We ran r2SCAN+rVV10 on a surface Ir atom (bonded to 9 Ir, and to C and Ru of the adsorbate; level with the adsorbate-free surface's top heavy atom) beside reacted Ru(EtCp)2 (split into C14H17Ru (on Ir) and H (on Ir)) on bare Ir(111) (coverage 0.98 per nm²) (remark: other products may be lower) and found that its minimum bond distance r_min(Ir–Ir) is 2.67 Å, its longest Ir-Ir bond distance is 2.85 Å, its substrate–adsorbate bond distance d(Ir–C) is 2.19 Å and its substrate–adsorbate bond distance d(Ir–Ru) is 2.58 Å.